r2SCAN gives ordered BeS0.5Se0.5 (P-4m2) a volume of 15.8 Å³ per atom.
r²SCAN-L gives LuVSe4 (I4_1/a) a volume of 24.4 Å³ per atom.
optPBE-vdW gives Ag2ScF5 (Immm) a volume of 15.3 Å³ per atom.
vdW-DF3-opt1 gives CuAgHgSnS4 (I-4) a volume of 22.6 Å³ per atom.
PET-OMat-S+D3(BJ) (machine-learned potential) predicts that ordered Ga0.8Al0.2As (I-4) has a volume of 22.9 Å³ per atom.
r²SCAN+D3(BJ) gives pyrochlore Lu2V2O7 (Fd-3m) a volume of 10.9 Å³ per atom.
PET-OMat-S (machine-learned potential) gives In2AlGaSe4 (P1) a volume of 29.4 Å³ per atom.
PBEsol predicts that LaRh2PdB (P4/mmm) has a volume of 15.4 Å³ per atom.
optB88-vdW gives SnReS4 (Cm) a volume of 21.1 Å³ per atom.
MACE-MPA-0 (machine-learned potential) predicts that SnC (P3m1) (+0.8% biaxial strain in the (0001) plane) has a volume of 16.3 Å³ per atom.
PBEsol gives Li2TlPBr6 (R-3) a volume of 28.8 Å³ per atom.
HSEsol gives ordered Sn0.375Ge0.25Si0.375 (Cm) a volume of 25.4 Å³ per atom.
LDA gives Zr3S5Te (P3m1) (at a pressure of 3 GPa) a volume of 20.8 Å³ per atom.
PET-OMat-S (machine-learned potential) predicts that Ca2Cu2AsSb (Amm2) has a volume of 22.0 Å³ per atom.
PBEsol gives ordered Sc0.75In0.25N (I4/mmm) (at a pressure of 3 GPa) a volume of 11.4 Å³ per atom.
r2SCAN predicts that Rb2NaZrOF5 (I4mm) has a volume of 16.5 Å³ per atom.
PBEsol predicts that Ba2YS3 (P-3m1) has a volume of 26.9 Å³ per atom.
r²SCAN+D3(BJ) predicts that Ca3SnSe4 (P4/mmm) has a volume of 26.2 Å³ per atom.
r2SCAN gives TaNb2Au6In3 (Cmmm) a volume of 18.5 Å³ per atom.
PBEsol predicts that NiAlGe (F-43m) (at 12 GPa) has a volume of 13.5 Å³ per atom.
PBEsol predicts that GaAl2Sb3 (P3m1) (at a pressure of 2 GPa) has a volume of 28.1 Å³ per atom.
optPBE-vdW gives Cu2Ga2SSe3 (C2) a volume of 22.1 Å³ per atom.
r²SCAN+D3(BJ) gives BaScAgSe3 (Cmcm) a volume of 25.0 Å³ per atom.
r2SCAN predicts that Hf2CSb (P6_3/mmc) has a volume of 17.3 Å³ per atom.
r2SCAN predicts that Ca6ZrSe8 (Fm-3m) (at a pressure of 4 GPa) has a volume of 25.3 Å³ per atom.
PET-OMat-S (machine-learned potential) gives Heusler VNi2Al a volume of 12.1 Å³ per atom.
optB88-vdW gives AgGeSiP3 (Cm) a volume of 21.0 Å³ per atom.
HSE06 predicts that Pd2Tl3 (P-3m1) (-0.8% (10-10) biaxial strain) has a volume of 22.1 Å³ per atom.
rVV10 gives Zr4P2Se3S (Pm) (uniaxial strain ∥ [100]: -2.25%) a volume of 22.2 Å³ per atom.
PET-MAD-S 1.6 (machine-learned potential) gives AlInGaBSb2As2 (Pm) a volume of 24.3 Å³ per atom.
HSE06+D3(BJ) predicts that HfVSnS6 (R3) has a volume of 19.9 Å³ per atom.
r²SCAN+rVV10 gives Lu2ZrO5 (C2/c) a volume of 13.6 Å³ per atom.